{"compound": "tetragonal PbTiO3 (100)/RbLuSe2 (11-20)", "method": "r²SCAN+rVV10 with HSE06 band edges", "valence band offset (film relative to the substrate) [eV]": -1.48, "conduction band offset (film relative to the substrate) [eV]": -1.27}
{"compound": "AlInAs2 (100) [zincblende (110)]/Ba3V2O8 (0001)", "method": "r²SCAN+rVV10 with HSE06 band edges", "valence band offset (film relative to the substrate) [eV]": 0.76, "conduction band offset (film relative to the substrate) [eV]": -3.18}
{"compound": "Ba3SiO5 (001)/monoclinic HfZrO4 (001) [ferroelectric hafnia (100)]", "method": "r²SCAN+rVV10 with HSE06 band edges", "valence band offset (film relative to the substrate) [eV]": 1.96, "conduction band offset (film relative to the substrate) [eV]": 1.18}
{"compound": "SiSe2 (110)/NdS2 (100)", "method": "r²SCAN+rVV10 with HSE06 band edges", "remark": "4f levels left out", "valence band offset (film relative to the substrate) [eV]": -1.14, "conduction band offset (film relative to the substrate) [eV]": 0.50}
{"compound": "P-3m1 CaMg2N2(0001) on I-42d AgInTe2(110)", "method": "r²SCAN+rVV10 with HSE06 band edges", "valence band offset (film relative to the substrate) [eV]": -0.15, "conduction band offset (film relative to the substrate) [eV]": 2.36}
{"compound": "Si (110)/CsICl2 (01-12)", "method": "r²SCAN+rVV10 with HSE06 band edges", "valence band offset (film relative to the substrate) [eV]": -0.03, "conduction band offset (film relative to the substrate) [eV]": -2.12}
{"compound": "P-4m2 InGaSb2(100) [zincblende (110)] on F-43m GaN(110)", "method": "r²SCAN+rVV10 with HSE06 band edges", "valence band offset (film relative to the substrate) [eV]": 2.20, "conduction band offset (film relative to the substrate) [eV]": -0.69}
{"compound": "ZrSiO4 (110)/LiRhO2 (10-14)", "method": "r²SCAN+rVV10 with HSE06 band edges", "valence band offset (film relative to the substrate) [eV]": -2.96, "conduction band offset (film relative to the substrate) [eV]": 0.14}
{"compound": "GaAs (110)/AlInAs2 (100) [zincblende (110)], lattice match 3", "method": "r²SCAN+rVV10", "remark": "this method missed its lab check", "valence band offset (film relative to the substrate) [eV]": 0.18, "conduction band offset (film relative to the substrate) [eV]": -0.03}
{"compound": "Pmn21 Cu2MgSiSe4(110) on Pmc21 AlGaN2(010) [wurtzite (10-10)]", "method": "r²SCAN+rVV10 with HSE06 band edges", "valence band offset (film relative to the substrate) [eV]": 1.89, "conduction band offset (film relative to the substrate) [eV]": -0.39}
{"compound": "Cmcm CaPtO3(010) on I-42d CuBS2(110)", "method": "r²SCAN+rVV10 with HSE06 band edges", "valence band offset (film relative to the substrate) [eV]": -0.63, "conduction band offset (film relative to the substrate) [eV]": -0.26}
{"compound": "Cmcm Ta3N5(001) on Pnma MoO3(100)", "method": "r²SCAN+rVV10 with HSE06 band edges", "valence band offset (film relative to the substrate) [eV]": 2.57, "conduction band offset (film relative to the substrate) [eV]": 1.61}
{"compound": "SrCaSi (100)/TiS2 (0001)", "method": "r²SCAN+rVV10 with HSE06 band edges", "valence band offset (film relative to the substrate) [eV]": 0.01, "conduction band offset (film relative to the substrate) [eV]": 0.24}
{"compound": "F-43m AgI(110) on P-4m2 HgCdTe2(112) [zincblende (110)], fit 3", "method": "r²SCAN+rVV10", "remark": "not checked against measurements", "valence band offset (film relative to the substrate) [eV]": -0.16, "conduction band offset (film relative to the substrate) [eV]": 1.34}
{"compound": "Ca3Ti2O7 (100)/trigonal Si3N4 (10-10)", "method": "r²SCAN+rVV10 with HSE06 band edges", "valence band offset (film relative to the substrate) [eV]": -1.53, "conduction band offset (film relative to the substrate) [eV]": -3.64}
{"compound": "P4mm BaTiO3(100) on P4/nmm BaHBr(001)", "method": "r²SCAN+rVV10 with HSE06 band edges", "valence band offset (film relative to the substrate) [eV]": -1.19, "conduction band offset (film relative to the substrate) [eV]": -1.98}
{"compound": "P3121 GeO2(10-11) on Fm-3m LuN(100)", "method": "r²SCAN+rVV10 with HSE06 band edges", "valence band offset (film relative to the substrate) [eV]": -3.13, "conduction band offset (film relative to the substrate) [eV]": 1.23}
{"compound": "tetragonal GeO2 (100)/Mg2V2O7 (001)", "method": "r²SCAN+rVV10 with HSE06 band edges", "valence band offset (film relative to the substrate) [eV]": 0.06, "conduction band offset (film relative to the substrate) [eV]": -0.41}
{"compound": "Tm2O3 (110)/PbSe (110)", "method": "r²SCAN+rVV10 with HSE06 band edges", "remark": "4f levels left out", "valence band offset (film relative to the substrate) [eV]": -2.48}
{"compound": "MgV2O6 (10-1)/t-ZrO2 (001)", "method": "r²SCAN+rVV10 with HSE06 band edges", "valence band offset (film relative to the substrate) [eV]": 0.06, "conduction band offset (film relative to the substrate) [eV]": -1.65}
{"compound": "AlInAs2 (112) [zincblende (110)]/CdGeAs2 (110), lattice match 3", "method": "r²SCAN+rVV10 with HSE06 band edges", "remark": "not checked against measurements", "valence band offset (film relative to the substrate) [eV]": -0.24, "conduction band offset (film relative to the substrate) [eV]": 0.71}
{"compound": "R3m BaTiO3(11-20) on I-42d CuAlSe2(110)", "method": "r²SCAN+rVV10 with HSE06 band edges", "valence band offset (film relative to the substrate) [eV]": -2.84, "conduction band offset (film relative to the substrate) [eV]": -1.48}
{"compound": "cubic CdSe (110)/BaSnO3 (100)", "method": "r²SCAN+rVV10 with HSE06 band edges", "valence band offset (film relative to the substrate) [eV]": 2.00, "conduction band offset (film relative to the substrate) [eV]": 0.81}
{"compound": "Pbam Pb3O4(100) on P4mm BaTiO3(110)", "method": "r²SCAN+rVV10 with HSE06 band edges", "valence band offset (film relative to the substrate) [eV]": 0.56, "conduction band offset (film relative to the substrate) [eV]": -0.98}